DFT results

compound	symmetry	theory	result
radium lanthanum platinum oxide (Ra₂LaPtO₆)	Fm3̄m	r²SCAN	mean Bader effective charge Q_B of Ra 1.62 e; mean Bader effective charge Q_B of La 2.06 e; mean Bader effective charge Q_B of Pt 1.81 e; mean Bader effective charge Q_B of O -1.18 e
Ti₅Re₄Ga intermetallic	P4/mmm	r²SCAN	main component V_zz of the EFG tensor at Ga -2.73 ×10²¹ V/m²; Ga quadrupolar asymmetry parameter η_Q 0.00; magnitude of the Ga quadrupole coupling constant 11.3 MHz; highest-frequency Ga NQR line 5.64 MHz